DFT results

Compound	Space group	Case	Functional	E − E_ref (LDA, ref: lower-energy structure in the trial report) [meV/atom]
chalcopyrite BeCN2	I-42d	compare: structure	LDA against the same structure relaxed again	56